Computed values

At the r2SCAN level, the KGdS<sub>2</sub> (11-20) surface in R-3m, rhombohedral (slab thickness = 4.0 Å) shows a specific surface energy of 0.6 J m-2. According to r2SCAN, the Ag<sub>2</sub>GeTe<sub>3</sub> (110) surface in Cmc2<sub>1</sub>, orthorhombic (slab thickness = 6.6 Å) has an IP of 5.4 eV. According to PBEsol, the ZrFe<sub>4</sub>Si<sub>2</sub> (100) surface in P4<sub>2</sub>/mnm, tetragonal (slab thickness = 10.3 Å) has a calculated electronic band gap of 0.0 eV. According to PBEsol, nickel replacing aluminum (NiAl) in ScAl<sub>2</sub>Si in P4/mmm, tetragonal (1 out of 16) has a DOS within ~0.4 eV of E<sub>F</sub> of 0.430 states/eV per atom. At the PBEsol level, copper replacing gold (CuAu) (site 2 of 2) in Sr<sub>5</sub>Au<sub>2</sub>Ag in Fmmm, orthorhombic (1 out of 8) shows a lattice constant a of 11.68 Å, a lattice constant b of 11.63 Å, a lattice constant c of 15.44 Å, an average nearest-neighbor distance at the 9-coordinate dopant site of 3.202 Å and a lattice volume change on a per-atom basis of -0.284 %. According to HSE06, BaMgLaBiO<sub>5</sub> in Imm2, orthorhombic has a density of 7.193 g/cc, a mean nearest-neighbor separation of 2.269 Å, a lattice constant a of 3.853 Å, a lattice constant b of 5.974 Å, a lattice constant c of 11.82 Å and an average distance from La to its 7 nearest neighbors of 2.474 Å. According to HSE06, ScPSe in P4/nmm, tetragonal has a ΔH<sub>f</sub> of -1.4 eV per atom. At the r2SCAN level, Au substituting for Ni in BaNiO2 in Cmcm (1 in 8) shows a net spin magnetization integrated over the cell of 1.001 Bohr magnetons and a maximum spin magnetic moment on a single atom of 0.200 Bohr magnetons.